Calculated properties

A neutral interstitial H atom (Hᵢ) in ordered Sn₀.₁₂₅Ge₀.₈₇₅ in Pmm2 (32-atom cell, Sn-rich) was studied in LDA (remark: doubtful: it includes the strain energy of another functional's geometry), where its energy of formation equals 0.6 eV. The (112̄0) face of ordered Mg₀.₂Zn₀.₈S in R3m (7.8 Å film) was studied in GGA-PBE, where its average distance from each atom to its closest neighbor equals 2.307 Å, its film thickness (nucleus to nucleus) equals 6.364 Å and its minimum atomic pair distance r_min equals 2.267 Å. The (010) face of InAl₂PAs₂ in Cm (6.1 Å film) was studied in GGA-PBEsol, where its VBM depth below vacuum equals 5.3 eV. Within optB88-vdW, Cl replacing Se (ClSe) (next to 3 Mo) in TaMoSe₄ in P6̄m2 (1 in 16) (remark: doubtful: it includes the strain energy of another functional's geometry) is found to have an energy of substitution of 0.1 eV.